First-principles data

r2SCAN on HSE06 geometries gives the complex formed by lanthanum on the hafnium site and zirconium on the hafnium site (LaHf–ZrHf) in monoclinic hafnia (space group #14) (charge 0, spin 1/2, about C1 symmetry, nucleus: O with 1 O at 2.09 Å and 4 Hf at 2.19 to 2.46 Å, 2.09 Å from the atom with the most spin) an electric quadrupole interaction constant eQV_zz/h of O-17 of -6.47 MHz and a spin-up minus spin-down electron count in the atom's Voronoi cell of 0.424 electrons.

r2SCAN+rVV10 predicts that the reaction O-SiH3* + H2Se → O-SiH2(SeH)* + H2 (co-reactant's ligand exchange; following O-H* + SiH3(NiPr2) → O-SiH3* + HNiPr2; the grafted Si is bonded to one O of the surface) on α-cristobalite SiO$_2$(101) surface with 4.9 single silanol groups/nm² (slab area 1.63 nm² per cell) (remark: this method missed its lab check on barriers) has an intrinsic activation energy (adsorbed state to transition state) of 1.61 eV, a ΔE‡ relative to separated reactants of 1.21 eV and a backward activation energy from the adsorbed product complex of 2.02 eV.